harmonic phonons (r²SCAN, with PBEsol+U's Born charges) run on VMg₅O₆ (space group C2/m, monoclinic), element: V finished: r2SCAN rms vibrational amplitude of V per Cartesian direction at 0 K = 0.0363 angstrom, r2SCAN rms vibrational amplitude of V per Cartesian direction at 298 K = 0.054 angstrom